Simulation summary

When Pd2RhS4 in Imma is calculated with DFT-r2SCAN, the wavelength of the dip in reflectivity is 420 nm and the reflectance at the dip minimum is 42 %.
When Ba4CaInAl5 in P-6m2 is calculated with DFT-r2SCAN, the wavelength of the dip in reflectivity is 460 nm and the reflectance at the dip minimum is 45 %.